compound  symmetry  case  theory  result  experiment
MoNb2ZrN4  Cm  -  PET-OMat-S (machine-learned potential)  Hill-averaged shear modulus GH 155.9 GPa; E_VRH 393.6 GPa; νH 0.262; longitudinal acoustic velocity (polycrystalline average) 7.798 km s⁻¹; S-wave velocity of the polycrystalline material 4.426 km s⁻¹; elastic-constant Debye temperature TD 655.0 K  -
Al4AgNiMn2  Pmmm  -  PET-OMat-S (machine-learned potential)  Hill-averaged shear modulus GH 55.00 GPa; E_VRH 144.2 GPa; νH 0.311; longitudinal acoustic velocity (polycrystalline average) 5.866 km s⁻¹; S-wave velocity of the polycrystalline material 3.071 km s⁻¹; elastic-constant Debye temperature TD 427.6 K  -
SnInAu  Amm2  -  PET-OMAD-S (machine-learned potential)  Hill-averaged shear modulus GH 7.77 GPa; E_VRH 22.44 GPa; νH 0.445; longitudinal acoustic velocity (polycrystalline average) 2.807 km s⁻¹; S-wave velocity of the polycrystalline material 0.884 km s⁻¹; elastic-constant Debye temperature TD 104.0 K  -
Fe5Co3Pt2  P4/mmm  -  PET-OMat-S (machine-learned potential)  Hill-averaged shear modulus GH 73.09 GPa; E_VRH 194.5 GPa; C11 265.0 GPa; C12 136.7 GPa; C13 166.3 GPa; C33 255.5 GPa  -
Cs2PtI6 (cesium platinum iodide)  Fm-3m  -  PBE  Hill-averaged shear modulus GH 3.80 GPa; E_VRH 9.66 GPa; C11 10.71 GPa; C12 5.26 GPa; C44 4.74 GPa  -
SnSiO4  F-43m  -  rev-vdW-DF2  Hill-averaged shear modulus GH 10.98 GPa; E_VRH 31.75 GPa; C11 102.3 GPa; C12 96.45 GPa; C44 24.36 GPa  -
wurtzite AlN  P63mc  -  PET-MAD-S 1.6 (machine-learned potential)  Hill-averaged shear modulus GH 126.5 GPa; E_VRH 311.4 GPa; relative energy vs. the sphalerite-type polymorph -12.19 meV per atom; νH 0.231; empirically predicted hardness HV 19.10 GPa; longitudinal acoustic velocity (polycrystalline average) 10.51 km s⁻¹  shear modulus = 126 GPa (ceramic, hot-pressed), Young's modulus = 310 GPa (ceramic, 99.8% pure), Poisson's ratio = 0.25 (ceramic, hot-pressed), Knoop hardness = 1200 kgf/mm² (ceramic, 100 g load), longitudinal speed of sound = 10127 m/s (wurtzite)
AlCu2Co  R-3m  -  EAM (force field)  Hill-averaged shear modulus GH 27.99 GPa; E_VRH 75.63 GPa; C11 132.6 GPa; C12 63.34 GPa; C13 48.74 GPa; C33 177.8 GPa  -
W3Nb5  Cmm2  -  PET-OMat-S (machine-learned potential)  Hill-averaged shear modulus GH 49.01 GPa; E_VRH 136.3 GPa; νH 0.390; longitudinal acoustic velocity (polycrystalline average) 4.742 km s⁻¹; S-wave velocity of the polycrystalline material 2.012 km s⁻¹; elastic-constant Debye temperature TD 261.2 K  -
Y2Ge2O7 (yttrium pyrogermanate)  C2/m  lattice parameters set to Y2Si2O7 values  PET-OMAD-S (machine-learned potential)  Hill-averaged shear modulus GH 28.65 GPa; E_VRH 80.48 GPa; νH 0.405; longitudinal acoustic velocity (polycrystalline average) 5.939 km s⁻¹; S-wave velocity of the polycrystalline material 2.377 km s⁻¹; elastic-constant Debye temperature TD 341.3 K  -
wurtzite AlSb  P63mc  -  MACE-MPA-0+D3(BJ) (machine-learned potential)  Hill-averaged shear modulus GH 24.45 GPa; E_VRH 64.47 GPa; C11 93.81 GPa; C12 47.43 GPa; C13 37.25 GPa; C33 100.5 GPa  AlSb (F-43m): shear modulus = 32.5 GPa (isotropic average), Young's modulus = 83 GPa (polycrystal, 298 K)
Mg2SnGeO6  R3  -  MACE-MPA-0 (machine-learned potential)  Hill-averaged shear modulus GH 80.55 GPa; E_VRH 205.0 GPa; C11 297.1 GPa; C12 119.9 GPa; C13 75.02 GPa; C33 235.1 GPa  -